Computed values

Q: What does SCAN+rVV10 give for RuPdSi₂ (Fm3̄m, No. 225)?
A: The density of states N(E) averaged over approximately EF ± 0.2 eV is 0.828 states/eV per atom and the Fermi-surface average of vF is 4.117 10⁵ m/s.

Task: estimate the SevenNet-0 (machine-learned potential) result for Y₃Lu₅O₄ (C2, No. 5).
Answer: bulk modulus B 115 GPa

Q: What does HISS give for BaCuInSi2 (I-4m2)?
A: The volume per atom is 22 Å³/atom.

Task: estimate the HSE06 result for NaTl₂TaO₄ (Cm, No. 8).
Answer: average Na-site bond length (4 nearest neighbors) 2.332 Å

Q: What does PBEsol give for Sc₃PdGa₂ (P4/mmm, No. 123)?
A: The formation energy is -0.7 eV atom⁻¹.

Q: What does LC-ωPBE give for RbK₂ReO₄ (I4̄, No. 82) ((001) plane strained biaxially by +0.8%)?
A: The volume per atom is 20 Å³/atom.

Q: What does HSE06 give for NaKF2 (R-3m)?
A: The theoretical Eg (direct) is 8.147 eV.

Task: estimate the HSE06+D3 result for H₃SBr (R3m, No. 160) (remark: without LO-TO splitting).
Answer: maximum zone-center phonon frequency (no LO-TO splitting) 2249 cm^-1